Computed values

## YIr$_3$Si$_2$ (Imma, orthorhombic)
r2SCAN meta-GGA results
Drude plasma energy ħΩ_p: 3.54 eV
root-mean-square Fermi velocity: 5.76 ×10⁵ m/s
ρ·λ: 24.8 ×10⁻¹⁶ Ω m²
min. plasma freq.: 2.42 eV
ω$_p$,max: 5.00 eV
resistivity–mean free path product along the best axis: 14.6 ×10⁻¹⁶ Ω m²

## RbCd(SO$_4$)$_2$ (P$\bar{3}$, trigonal)
r2SCAN meta-GGA results
Drude plasma energy ħΩ_p: 0.82 eV
root-mean-square Fermi velocity: 0.73 ×10⁵ m/s
ρ·λ: 57.4 ×10⁻¹⁶ Ω m²
min. plasma freq.: 0.65 eV
ω$_p$,max: 0.89 eV
resistivity–mean free path product along the best axis: 49.6 ×10⁻¹⁶ Ω m²

## Ca$_3$CuGe$_2$ (Pnma, orthorhombic)
r2SCAN meta-GGA results
Drude plasma energy ħΩ_p: 2.09 eV
root-mean-square Fermi velocity: 2.54 ×10⁵ m/s
ρ·λ: 33.6 ×10⁻¹⁶ Ω m²
min. plasma freq.: 1.16 eV
ω$_p$,max: 3.19 eV
resistivity–mean free path product along the best axis: 16.6 ×10⁻¹⁶ Ω m²

## Sr2Pt3AgGe4 (P-4m2)
r2SCAN meta-GGA results
Drude plasma energy ħΩ_p: 4.48 eV
root-mean-square Fermi velocity: 5.98 ×10⁵ m/s
ρ·λ: 15.3 ×10⁻¹⁶ Ω m²
min. plasma freq.: 2.75 eV
ω$_p$,max: 5.14 eV
resistivity–mean free path product along the best axis: 11.7 ×10⁻¹⁶ Ω m²

## Ba$_2$YPd$_3$Sb$_4$ (P$\bar{4}$m2, tetragonal)
r²SCAN+rVV10 results
Drude plasma energy ħΩ_p: 2.64 eV
root-mean-square Fermi velocity: 4.40 ×10⁵ m/s
ρ·λ: 38.5 ×10⁻¹⁶ Ω m²
min. plasma freq.: 1.16 eV
ω$_p$,max: 3.12 eV
resistivity–mean free path product along the best axis: 28.8 ×10⁻¹⁶ Ω m²

## Ca$_2$Au$_7$Ge (P$\bar{4}$m2, tetragonal)
r2SCAN meta-GGA results
Drude plasma energy ħΩ_p: 4.18 eV
root-mean-square Fermi velocity: 6.62 ×10⁵ m/s
ρ·λ: 20.2 ×10⁻¹⁶ Ω m²
min. plasma freq.: 3.96 eV
ω$_p$,max: 4.28 eV
resistivity–mean free path product along the best axis: 20.0 ×10⁻¹⁶ Ω m²

## ScMgB4 (Immm)
r2SCAN meta-GGA results
Drude plasma energy ħΩ_p: 3.50 eV
root-mean-square Fermi velocity: 5.17 ×10⁵ m/s
ρ·λ: 23.6 ×10⁻¹⁶ Ω m²
min. plasma freq.: 2.54 eV
ω$_p$,max: 4.72 eV
resistivity–mean free path product along the best axis: 13.9 ×10⁻¹⁶ Ω m²

## CaPd$_2$Ag$_4$ (I4/mmm, tetragonal)
r2SCAN meta-GGA results
Drude plasma energy ħΩ_p: 4.98 eV
root-mean-square Fermi velocity: 7.59 ×10⁵ m/s
ρ·λ: 15.4 ×10⁻¹⁶ Ω m²
min. plasma freq.: 4.38 eV
ω$_p$,max: 5.25 eV
resistivity–mean free path product along the best axis: 13.8 ×10⁻¹⁶ Ω m²

## Zr8NbBi2 (C2/m)
r2SCAN meta-GGA results
Drude plasma energy ħΩ_p: 2.01 eV
root-mean-square Fermi velocity: 2.07 ×10⁵ m/s
ρ·λ: 27.2 ×10⁻¹⁶ Ω m²
min. plasma freq.: 1.73 eV
ω$_p$,max: 2.28 eV
resistivity–mean free path product along the best axis: 21.9 ×10⁻¹⁶ Ω m²

## La$_6$SnSe$_5$ (C2/m, monoclinic)
r²SCAN+rVV10 results
Drude plasma energy ħΩ_p: 3.61 eV
root-mean-square Fermi velocity: 5.58 ×10⁵ m/s
ρ·λ: 21.8 ×10⁻¹⁶ Ω m²
min. plasma freq.: 3.49 eV
ω$_p$,max: 3.79 eV
resistivity–mean free path product along the best axis: 20.1 ×10⁻¹⁶ Ω m²

## Hf3Zr3FeGa2 (P-62m)
r2SCAN meta-GGA results
Drude plasma energy ħΩ_p: 3.08 eV
root-mean-square Fermi velocity: 2.76 ×10⁵ m/s
ρ·λ: 17.3 ×10⁻¹⁶ Ω m²
min. plasma freq.: 1.72 eV
ω$_p$,max: 4.74 eV
resistivity–mean free path product along the best axis: 8.73 ×10⁻¹⁶ Ω m²

## NiCu3Ga2 (C2/m)
r2SCAN meta-GGA results
Drude plasma energy ħΩ_p: 6.29 eV
root-mean-square Fermi velocity: 7.62 ×10⁵ m/s
ρ·λ: 9.74 ×10⁻¹⁶ Ω m²
min. plasma freq.: 5.43 eV
ω$_p$,max: 6.99 eV
resistivity–mean free path product along the best axis: 8.17 ×10⁻¹⁶ Ω m²

## Sc$_3$PdGa$_3$ (C2/m, monoclinic)
r2SCAN meta-GGA results
Drude plasma energy ħΩ_p: 2.80 eV
root-mean-square Fermi velocity: 3.48 ×10⁵ m/s
ρ·λ: 23.5 ×10⁻¹⁶ Ω m²
min. plasma freq.: 1.76 eV
ω$_p$,max: 3.83 eV
resistivity–mean free path product along the best axis: 13.5 ×10⁻¹⁶ Ω m²

## V$_3$InC (Cmcm, orthorhombic)
r2SCAN meta-GGA results
Drude plasma energy ħΩ_p: 1.67 eV
root-mean-square Fermi velocity: 2.07 ×10⁵ m/s
ρ·λ: 39.4 ×10⁻¹⁶ Ω m²
min. plasma freq.: 1.42 eV
ω$_p$,max: 1.83 eV
resistivity–mean free path product along the best axis: 35.0 ×10⁻¹⁶ Ω m²

## ScNiGe (Pnma, orthorhombic)
r2SCAN meta-GGA results
Drude plasma energy ħΩ_p: 3.54 eV
root-mean-square Fermi velocity: 4.11 ×10⁵ m/s
ρ·λ: 16.9 ×10⁻¹⁶ Ω m²
min. plasma freq.: 2.82 eV
ω$_p$,max: 4.45 eV
resistivity–mean free path product along the best axis: 10.6 ×10⁻¹⁶ Ω m²

## Ba$_3$Si$_5$ (Cmcm, orthorhombic)
r2SCAN meta-GGA results
Drude plasma energy ħΩ_p: 2.17 eV
root-mean-square Fermi velocity: 3.37 ×10⁵ m/s
ρ·λ: 37.1 ×10⁻¹⁶ Ω m²
min. plasma freq.: 1.99 eV
ω$_p$,max: 2.35 eV
resistivity–mean free path product along the best axis: 32.5 ×10⁻¹⁶ Ω m²

## Y$_2$Pt$_3$GaAl$_4$ (P$\bar{4}$m2, tetragonal)
r2SCAN meta-GGA results
Drude plasma energy ħΩ_p: 4.86 eV
root-mean-square Fermi velocity: 5.29 ×10⁵ m/s
ρ·λ: 12.2 ×10⁻¹⁶ Ω m²
min. plasma freq.: 3.02 eV
ω$_p$,max: 5.55 eV
resistivity–mean free path product along the best axis: 9.38 ×10⁻¹⁶ Ω m²

## Ag$_5$Cl$_2$F$_5$ (P$\bar{1}$, triclinic)
r2SCAN meta-GGA results
Drude plasma energy ħΩ_p: 0.43 eV
root-mean-square Fermi velocity: 0.98 ×10⁵ m/s
ρ·λ: 298 ×10⁻¹⁶ Ω m²
min. plasma freq.: 0.22 eV
ω$_p$,max: 0.60 eV
resistivity–mean free path product along the best axis: 169 ×10⁻¹⁶ Ω m²

## La$_2$Pd$_3$AgZn$_4$ (P$\bar{4}$m2, tetragonal)
r2SCAN meta-GGA results
Drude plasma energy ħΩ_p: 4.77 eV
root-mean-square Fermi velocity: 5.90 ×10⁵ m/s
ρ·λ: 13.3 ×10⁻¹⁶ Ω m²
min. plasma freq.: 3.90 eV
ω$_p$,max: 5.15 eV
resistivity–mean free path product along the best axis: 11.2 ×10⁻¹⁶ Ω m²

## YAgSi2 (Cmcm)
r2SCAN meta-GGA results
Drude plasma energy ħΩ_p: 3.77 eV
root-mean-square Fermi velocity: 6.83 ×10⁵ m/s
ρ·λ: 24.7 ×10⁻¹⁶ Ω m²
min. plasma freq.: 3.57 eV
ω$_p$,max: 4.09 eV
resistivity–mean free path product along the best axis: 22.8 ×10⁻¹⁶ Ω m²

## TbB$_6$ (Pm$\bar{3}$m, cubic)
r2SCAN meta-GGA results
Drude plasma energy ħΩ_p: 6.00 eV
root-mean-square Fermi velocity: 11.1 ×10⁵ m/s
ρ·λ: 15.8 ×10⁻¹⁶ Ω m²

## Hf2Al6Si (C2/m)
r2SCAN meta-GGA results
Drude plasma energy ħΩ_p: 4.55 eV
root-mean-square Fermi velocity: 5.71 ×10⁵ m/s
ρ·λ: 14.7 ×10⁻¹⁶ Ω m²
min. plasma freq.: 3.73 eV
ω$_p$,max: 5.03 eV
resistivity–mean free path product along the best axis: 12.2 ×10⁻¹⁶ Ω m²

## MnRh$_3$Ge$_2$ (P6$_3$/mmc, hexagonal)
r2SCAN meta-GGA results
Drude plasma energy ħΩ_p: 4.83 eV
root-mean-square Fermi velocity: 5.51 ×10⁵ m/s
ρ·λ: 12.7 ×10⁻¹⁶ Ω m²
min. plasma freq.: 3.26 eV
ω$_p$,max: 5.45 eV
resistivity–mean free path product along the best axis: 9.93 ×10⁻¹⁶ Ω m²

## NbMnIrGa (F$\bar{4}$3m, cubic)
r2SCAN meta-GGA results
Drude plasma energy ħΩ_p: 2.65 eV
root-mean-square Fermi velocity: 2.90 ×10⁵ m/s
ρ·λ: 21.5 ×10⁻¹⁶ Ω m²